## GeSb4Se7 [P-3m1], +3% shear strain between [1-100] and [0001]
HISS results
theoretical smallest direct gap: 0.484 eV